According to r²SCAN on HSE06 geometries, the N_i defect in c-indium sesquioxide (charge 0, spin 1/2, about C1 symmetry) has a total indium spin population of 0.03 electrons, a total nitrogen spin population of 0.54 electrons and a total oxygen spin population of 0.43 electrons.